We ran r²SCAN+rVV10 on the band of the Si-O stretch of OH bonded to Si (mixed with the bend of OH bonded to Si; motion of the slab's own bonds; the lower in wavenumber of 2 such; one mode per cell) at the reacting site before the step O-Hf(C5H5)2Cl* + H2O → O-Hf(C5H5)2(OH)* + HCl (earlier: HfCp2Cl2 binds at O-H and loses Cl as HCl) on α-cristobalite SiO2(101) with 4.9 single silanols per nm² (1.6 nm² cell) (remark: such values missed their lab check in r2SCAN+rVV10) and found that its ν̃_harm is 889 cm-1.

We ran RPBE at r²SCAN's lattice on a N-for-O substitution neighboring a missing Y atom in cubic Y$_2$O$_3$ (charge +2, C1 symmetry, local vibrational mode: the 3rd highest of 3) (remark: its lab check passed, but had no case like this) and found that its ν$_{harm}$ is 778 cm-1.

We ran DFT-PBEsol on the band of the bend of CH bonded to two C (the 2nd highest in wavenumber of 3 such; one mode per cell) at the reacting site after the step aniline → NHPh* + H* (aniline dissociates at a bond to H) on pristine Co(0001) (computational cell 0.8 nm² in area) (remark: such values missed their lab check in r2SCAN+rVV10; the product may have lower forms) and found that its ν̃_harm is 842 cm-1.

When the band of the rock of CH3 bonded to C (the highest in wavenumber of 3 such; one mode per cell) at the reacting site after the step AlMe2(OiPr) → AlMe(OiPr)* + Me* on pristine Mo(110) (computational cell 1.1 nm² in area) is calculated with rev-vdW-DF2 (remark: such values missed their lab check in r2SCAN+rVV10; the product may have lower forms), the ν̃_harm is 1149 cm-1.

We ran DFT-r2SCAN on a substitutional C impurity neighboring O at an interstitial site in Ge (at the measured lattice, charge 0, Cs symmetry, local vibrational mode: the 3rd highest of 5) and found that its ν$_{harm}$ is 535 cm-1, its vibrational wavenumber in the harmonic approximation using a cell with 64 sites and a single k point is 527 cm-1 and its harmonic frequency with ¹³C substituted for ¹²C at the defect C atom is 516 cm-1.

We ran RPBE at r²SCAN's lattice on Ga on In's site next to Si on In's site in bixbyite In2O3 in Ia-3 (charge +1, C1 symmetry, local vibrational mode: the 2nd highest of 4 found about its light atoms, mainly a stretch of O-Si) (remark: its lab check passed, but had no case like this) and found that its ν$_{harm}$ is 732 cm-1.

We ran DFT-PBEsol on the band of the Ru-O stretch of O bonded to Mo and Ru (mixed with the Mo-Cl stretch of Cl bonded to Mo; one mode per cell) at the reacting site after the step MoO2Cl2 → MoOCl2* + O* on pristine Ru(0001) (computational cell 1.0 nm² in area) (remark: such values missed their lab check in r2SCAN+rVV10; the product may have lower forms) and found that its ν̃_harm is 382 cm-1.

We ran rev-vdW-DF2 on the band of the Hf-N stretch of N bonded to two C and Hf (mixed with the rock of CH3 bonded to N; one mode per cell) at the reacting site after the step N-H* + Hf(NMe2)4 → N-Hf(NMe2)3* + HNMe2 on β-Si3N4(0001) with 6.0 NH2 and 6.0 NH per nm² (1.5 nm² cell) (remark: such values missed their lab check in r2SCAN+rVV10; the product may have lower forms; less sure, as it couples to atoms that were held) and found that its ν̃_harm is 514 cm-1.

When an Al-for-Ga substitution neighboring a missing Ga atom in GaN (charge -3, C1 symmetry, local vibrational mode: the 3rd highest of 5 found about its light atoms, in a phonon gap) is calculated with DFT-r2SCAN (remark: its lab check passed, but had no case like this), the ν$_{harm}$ is 464 cm-1 and the harmonic vibrational frequency with one ¹⁴N atom 1.79 Å from the defect's Al replaced by ¹⁵N is 459 cm-1.

We ran r²SCAN+rVV10 on the band of the Ga-O stretch of OH bonded to Ga (the higher in wavenumber of 2 such; one mode per cell) at the reacting site before the step O-H* + WF6 → O-WF5* + HF on amorphous InGaZnO$_4$ surface model (OH coverage = 6.9 nm⁻²) (computational cell 1.2 nm² in area) (remark: such values missed their lab check in r2SCAN+rVV10; one small patch, and a learned potential made the glass) and found that its ν̃_harm is 683 cm-1 and its ν̃_harm with H replaced by ²H is 668 cm-1.

When the band of the wag of CH2 bonded to two C (2 modes per cell) at the reacting site after the step Ru(EtCp)2 → C14H17Ru* + H* (Ru(EtCp)2 dissociates at a C-H bond of an ethyl's CH3) on pristine Ir(111) (computational cell 1.0 nm² in area) is calculated with DFT-PBEsol (remark: such values missed their lab check in r2SCAN+rVV10; the product may have lower forms), the mean harmonic wavenumber weighted by IR intensity is 1262 cm-1.

When a C antisite on the Si site neighboring a vanadium-for-Si substitution in 4H-SiC (4H polytype, charge 0, C1 symmetry, local vibrational mode: the highest of 6, mostly of atoms other than the defect's C, in a phonon gap) is calculated with DFT-r2SCAN (remark: its lab check passed, but had no case like this), the ν$_{harm}$ is 710 cm-1, the vibrational wavenumber in the harmonic approximation using a cell with 96 sites and a single k point is 706 cm-1, the harmonic frequency with ¹³C substituted for ¹²C at the defect C atom is 709 cm-1 and the harmonic vibrational frequency with carbon-13 substituted for carbon-12 at a neighboring site 1.67 Å from the defect's carbon atom is 704 cm-1.

We ran DFT-PBEsol on the band of the skeletal bend at C bonded to Mo and O (mixed with the skeletal bend at Mo bonded to five C and O; skeletal bend at O bonded to C and Hf; the 4th highest in wavenumber of 4 such; one mode per cell) at the reacting site after the step Mo(CO)6 → Mo(CO)5* + CO on hydroxylated monoclinic HfO$_2$($\bar{1}$11) with terminal and bridging OH densities of 2.3 and 2.3 nm⁻² respectively (computational cell 1.3 nm² in area) (remark: such values missed their lab check in r2SCAN+rVV10; the product may have lower forms) and found that its ν̃_harm is 333 cm-1.

When a N-for-O substitution neighboring a Zr-for-Sc substitution in cubic Sc$_2$O$_3$ (charge 0, C1 symmetry, local vibrational mode: the only one) is calculated with RPBE at r²SCAN's lattice (remark: its lab check passed, but had no case like this), the ν$_{harm}$ is 747 cm-1.

When a Si-for-Zr substitution in m-ZrO$_2$ (charge -1, C1 symmetry, local vibrational mode: the highest of 2, mainly a stretch of O-Si) is calculated with PBEsol at r²SCAN's lattice (remark: its lab check passed, but had no case like this), the ν$_{harm}$ is 818 cm-1.

When a C-for-N substitution neighboring a Si-for-Al substitution in AlN (charge 0, Cs symmetry, local vibrational mode: the only one, shared by the defect's Si and C) is calculated with DFT-r2SCAN, the ν$_{harm}$ is 953 cm-1, the harmonic frequency with ¹³C substituted for ¹²C at the defect C atom is 927 cm-1 and the ω$_{harm}$ (defect ²⁸Si → ³⁰Si) is 948 cm-1.